Simulation summary

Crystal  Case  Theory  Remark  Transition-state energy relative to that on the clean surface, both referenced to the gas phase [eV]
reaction Al(CH3)2Cl* → Al(CH3)2* + Cl* on Al-terminated γ-TiAl(110) precovered with 8.8 Cl per nm²  A = 1.37 nm²  RPBE//rev-vdW-DF2  the barrier may be far too high, as the path may not begin at the reactant's lowest pose; the surface itself rearranges; counts from the reactant's rearranged layer; the search may have missed a lower arrangement of the layer; may include a further rebuilding of the surface; the layer is metastable; getting through the layer probably has a higher barrier; it binds differently on the clean surface  3.07
the reaction SiH4* → SiH3* + H* on Mo(110) precovered with 6.2 Br per nm²  1.12 nm² cell  optB88-vdW//rev-vdW-DF2  the same calculation in rev-vdW-DF2 missed its lab check on clean surfaces' barriers; the clean surface's value is doubtful  1.27
the reaction Ru(CH3C(O)CHC(CH2)O)(acac)2* → Ru(acac)2* + CH3C(O)CHC(CH2)O* on Ru(0001) precovered with 15.7 Si per nm²  1.59 nm² cell, acac: acetylacetonate  RPBE//rev-vdW-DF2  the search may have missed a lower arrangement of the layer; it binds differently on the clean surface; the clean surface's cell may differ in width  -0.56
reaction Rh(cod)(Cp)* → Rh(cod)* + (Cp)* on Rh(111) precovered with 3.8 NH per nm²  1.57 nm² cell, cod: 1,5-cyclooctadiene  RPBE//rev-vdW-DF2  the clean surface's value is doubtful; only an estimate, as no saddle converged; it binds differently on the clean surface  0.64
reaction ScCl3* + Al* → ScCl2* + AlCl* on Al/Sc-terminated Al3Sc(111) precovered with 16.4 Al per nm²  A = 1.16 nm²  r2SCAN+rVV10//rev-vdW-DF2  the same calculation in rev-vdW-DF2 missed its lab check on clean surfaces' barriers; the surface itself rearranges; the layer rearranges into a lower form than its reference  0.75
reaction Al(CH3)3* → Al(CH3)2* + CH3* on Al/Ni-terminated NiAl(110) precovered with 3.7 (Cp) per nm²  A = 1.64 nm²  RPBE//rev-vdW-DF2  the barrier may be too high, as the path starts above the reactants' lowest state; the saddle has no imaginary mode on a rigid slab; the saddle is mainly another motion than the bond's breaking; it binds differently on the clean surface; the clean surface's cell may differ in width  1.72
reaction Ir(MeCp)(chd)* → Ir(cyclo[CH2CHCHCHCHCH])(MeCp)* + H* on Ir(111) precovered with 5.6 NH per nm²  1.61 nm² cell, chd: 1,3-cyclohexadiene  optB88-vdW//rev-vdW-DF2  the same calculation in rev-vdW-DF2 missed its lab check on clean surfaces' barriers; the layer has a lower arrangement that the search missed; the search may have missed a lower arrangement of the layer; it binds differently on the clean surface  0.95
surface reaction H2O_ad → OH_ad + H_ad on Si-terminated MoSi2(112) (tetragonal phase) in the presence of 12.1 coadsorbed O per nm²  A = 1.24 nm²  RPBE//rev-vdW-DF2  the layer has a lower arrangement that the search missed; the surface itself rearranges; may include a further rebuilding of the surface  -0.31